## an O vacancy with added Cl near the interface of amorphous SiO2 on amorphous InGaZnO4, 0.8 Å into the amorphous InGaZnO4 from interface 1
r2SCAN results
remark: one site in one model; a lower structure may be missing; not checked against measurements
E_reaction (passivation, Cl2 reservoir) at E_F = E_midgap of amorphous InGaZnO4, negative for exothermic: -1.31 eV
ΔE of the reaction defect + HCl → passivated defect + 1/2 H2 at E_F = midgap of amorphous InGaZnO4 (ΔE < 0 exothermic): -0.34 eV

## one In atom on free-standing pristine monolayer 1T-HfSe2
RPBE on r2SCAN+rVV10 geometries results
remark: the same calculation in r2SCAN+rVV10 missed its lab check; may not be converged
transition-state energy for penetration relative to the free atom: 2.93 eV

## gaseous Sn(SMe)4, name: tetrakis(methanethiolato)tin
ωB97M-V without VV10//ωB97X-D3(BJ) results
permanent dipole moment (PDM): 0.00 D

## Cl at the Σ5 (001) twist GB in fcc Ir, one solute atom per 0.74 nm²
RPBE results
remark: only its sign in r2SCAN was checked against measurements
solute-induced change in the work of separation per solute atom in the Rice-Wang model, solute staying where cleavage leaves it (negative = embrittling): -4.01 eV

## sulfur substituting for aluminum at the Σ9 (221)[1-10] symmetric tilt grain boundary in CsCl-type NiAl, one solute atom per 0.74 nm²
r2SCAN results
remark: not checked against measurements; the cut leaves faces that lie above the crystal's plain ones
ΔW_sep per solute atom (Rice-Wang), solute at the most stable site of either fracture surface, negative for embrittlement: -2.19 eV
ΔW_sep (solute at its lowest-energy fracture-surface site): -0.48 J/m2
E_seg^FS (substitutional in bulk NiAl → lowest-energy site on either fracture surface, negative = bound): -3.86 eV

## gas-phase dissociative ionization e⁻ + tBuCHO → CH3C(CH2)(CH3)CHO⁺ (rearranged) + H + 2 e⁻, parent molecule: 2,2-dimethylpropanal
PBE0-D3(BJ)//ωB97X-D3(BJ) results
minimum energy thermochemically required for the reaction at 0 K: 10.80 eV

## CHCHCHCHCC + O → CCHCHCHCC + OH reaction with all species adsorbed on Cu(111)
rev-vdW-DF2 results
remark: not checked against measurements
reaction energy for separately adsorbed reactants and products: -0.41 eV

## HfSi2 [Cmcm], jump of one host Si atom into a neighboring Si vacancy, 2.58 Å jump with fractional vector -0.5, 0, -0.5, from the 4c Si site whose nearest neighbor is Si at 2.58 Å to an equivalent one
r2SCAN results
remark: not checked against measurements
migration barrier: 0.82 eV

## Ge, Co_Ge, in its lowest form at each charge
HSE06 results
CTL (-1/-2) referenced to the valence band edge, cell volume changed hydrostatically by -1.5%: 0.293 eV
CTL (-1/-2) referenced to the valence band edge, cell volume changed hydrostatically by +1.5%: 0.261 eV
charge transition level ε(-1/-2) relative to the VBM at -2% biaxial strain in the (001) plane, most favorable defect orientation: 0.296 eV
charge transition level ε(-1/-2) relative to the VBM at +2% biaxial strain in the (001) plane, most favorable defect orientation: 0.185 eV
ε(-1/-2) − E_VBM for the lowest-energy orientation under [110] uniaxial stress at +1% strain: 0.253 eV

## dissociation of adsorbed COH into adsorbed CO and H on Mo(110)
RPBE//rev-vdW-DF2 results
remark: not checked against measurements
reaction energy for separately adsorbed reactants and products: -0.78 eV

## OH-covered wurtzite ZnO(0001) with 5.6 bridging OH groups per nm², reaction OH* + aniline → NHPh* + H2O (surface group's replacement), 1.08 nm² cell
transition-state theory on HSE06-D3(BJ)//r2SCAN+rVV10 results
remark: not checked against measurements; a more strongly bound state lies off this path; the polar slab has an unscreened field; the product isn't quite the equation's; the products lie above the transition state
log10 of the rate constant in s⁻¹ from the adsorbed state at 100 °C: 9.1
log10 of the rate constant in s⁻¹ from the adsorbed state at 200 °C: 9.8
log10 of the rate constant in s⁻¹ from the adsorbed state at 300 °C: 10.2
log10 of the rate constant in s⁻¹ from the adsorbed state at 400 °C: 10.5

## the Σ73 (1 1 12)[1-10] symmetric tilt grain boundary in bcc Ta
PBEsol with spin–orbit coupling + Landauer transport results
remark: the same calculation in r2SCAN missed its lab check
resistance–area product (RA): 0.497 fΩ m²
R̄: 47.3 %
Landauer conductance per unit area: 0.9521 ×10¹⁵ S/m²

## L21 Cu2TiAl, r2SCAN structure
HSE06 + Boltzmann transport with a constant relaxation time results
remark: the same calculation in r2SCAN missed its lab check on Hall coefficients for a constant mean free path
ordinary Hall coefficient for ω_cτ ≪ 1 at 295 K (R_H < 0 for electrons): -1.98 ×10⁻¹⁰ m³/C

## β-Si3N4, Ta_i, charge 0, spin 1/2, about S6 symmetry, nucleus: Si with 4 N at 1.73 to 1.74 Å, 5.76 Å from the atom with the most spin, mean of 6 alike
r2SCAN on HSE06 geometries results
remark: the isotropic part lacks core polarization
isotropic HFCC of ²⁹Si: 0.61 MHz
²⁹Si anisotropic hyperfine parameter b (with A∥ = a + 2b): -0.09 MHz

## gas-phase dissociative electron attachment e⁻ + InH(OtBu) → In(OtBu) + H⁻
ωB97M-V//ωB97X-D3(BJ) results
remark: not checked against measurements
minimum energy thermochemically required for the reaction at 0 K: 0.16 eV

## indium gallium oxide (amorphous, 3 In per 1 Ga), O atom (bonded to 2 In and 1 Ga; 2.77 Å from the defect) at an O vacancy holding two H (charge 0; as two H on metals; the missing O was bonded to 1 In and 2 Ga; nearest metals Ga at 1.8 Å, In at 2.2 Å, Ga at 2.5 Å, Ga at 2.9 Å and Ga at 3.5 Å)
r2SCAN results
remark: such values missed their lab check; a learned potential made the glass
electric quadrupole coupling constant C_Q of the O-17 nucleus: 5.02 MHz
asymmetry parameter of the nuclear quadrupole interaction: 0.67

## gaseous HfCl4(PMe3), name: tetrachloro(trimethylphosphine)hafnium
binary-encounter-Bethe (BEB) theory on Hartree-Fock orbitals with an ωB97M-V threshold results
remark: not checked against measurements; Hartree-Fock's electronic state may differ from DFT's
total electron-impact ionization cross section at the peak: 27.1 Å²
electron energy at the ionization cross section maximum: 72 eV

## gaseous Hf(OMe)4(NCMe), NCMe: acetonitrile
PBE0-D3(BJ) results
shortest Hf–O bond distance between the central atom and a ligand: 1.920 Å
longest hafnium-oxygen distance from centre to ligand: 1.954 Å
interatomic distance between the central hafnium atom and the nitrogen atom of the ligand: 2.470 Å
IAO atomic charge at the Hf centre: 1.55 e
net Bader charge on the Hf center: 2.71 e

## SiGe (F-43m) at a substitutional Ga doping level of 2.2×10²⁰ cm⁻³ (Ge-site dopant fraction x = 0.926%), ordered alloy, periodic array of neutral dopants, at the undoped r2SCAN lattice, no spin-orbit coupling
TASK on r2SCAN geometries results
remark: the same calculation in HSE06 missed its lab check
calculated bandgap shift of the undoped host with the same number of holes and a uniform compensating background: 0.005 eV
optical mass m_opt with the acceptors replaced by host atoms and jellium at the same hole count: 0.264 m₀
unscreened plasma energy of the undoped host at the same hole concentration with a jellium background: 1.06 eV

## reaction SiH2OC(CH3)(CHC(CH3)(O))* → SiHOC(CH3)(CHC(CH3)(O))* + H* on Sc/Si-terminated ScSi(010) (axes c < a < b)
rev-vdW-DF2 results
remark: this method missed its lab check; the program warned about an electronic state; the barrier may be too low, as DFT didn't follow the whole path
E_a from the adsorbed reactant: 0.40 eV

## Al [Fm-3m], Pd on Al's site at the coherent twin boundary on (111), relative to its site in the bulk
r2SCAN (VASP) results
remark: not checked against measurements
site energy at 0.0 Å from the fault center (hexagonal stacking): 0.008 eV
segregation energy in a cubic-stacked layer 2.3 Å from the fault centre: 0.090 eV
segregation energy in a cubic-stacked layer 4.6 Å from the fault centre: -0.019 eV
segregation energy in a cubic-stacked layer 6.9 Å from the fault centre: 0.003 eV

## a-InGaZnO (In:Ga:Zn = 1:4:1), O atom (bonded to 1 In and 2 Ga; 3.29 Å from the defect) at an O vacancy holding one H (charge -1; as H on metal; the missing O was bonded to 1 In and 2 Ga; nearest metals Ga at 1.7 Å, In at 1.8 Å, Ga at 2.3 Å, Ga at 3.2 Å and Ga at 3.3 Å)
LAK on r2SCAN geometries results
remark: such values missed their lab check; a learned potential made the glass; metals trap two of the electrons, and in HSE06 such forms are almost never as stable as charge +1
electric quadrupole coupling constant C_Q of the O-17 nucleus: 4.58 MHz

## dried amorphous SiO2 with 1.4 × 10¹⁴ free OH/cm² and strained, exposed surface Si, reaction O-H* + Ge2H6 → O-GeH3* + GeH4, 1.45 nm² cell
r2SCAN+rVV10 results
remark: this method missed its lab check on barriers; one patch of a glass that a learned potential made; the slab has a lower form
activation energy from the adsorbed state: 2.13 eV
E_TS relative to the separated reactants: 1.61 eV

## pristine W(110), reaction SiH2(NEt2)2 → SiH2(NEt2)* + NEt2* (SiH2(NEt2)2 = bis(diethylamino)silane) at a full inhibitor layer of (dimethylamino)trimethylsilane (bound by SiMe3(NMe2) → SiC5H14N* + ½ H2; 2.0 per nm²), 1.48 nm² cell, gas at 10 Pa
transition-state theory on r2SCAN+rVV10 results
remark: not checked against measurements; from a constrained structure, not a true saddle; other bonds change too; the inhibitors move aside, over an unknown barrier; the top may be a constrained point on the way into the layer; with estimated vibrations
Arrhenius E_a of the reaction from the adsorbed state at 250 °C: 0.22 eV
log10 of the prefactor of the reaction from the adsorbed state in s⁻¹ at 250 °C: 11.7
base-10 logarithm of the unimolecular rate constant from the adsorbed state in s⁻¹ at 250 °C: 9.6
log k_b (base 10, backward reaction, s⁻¹) at 250 °C: -3.7
log10 of the fraction of impinging molecules that react at 250 °C: -4.3